[r²SCAN] NbZrPbSnO6 [Imm2]: volume = 14.1 Å³/atom
[GGA-PBEsol] NiCoRu2Si8 [R3m]: volume = 13.7 Å³/atom
[GGA-PBEsol] NiAuAg6In4 [Cm], -2% biaxial strain in the (010) plane: volume = 17.3 Å³/atom
[r2SCAN+D3(BJ)] CdPSe3 [R-3], -1% isotropic strain within the (0001) plane: volume = 24.4 Å³/atom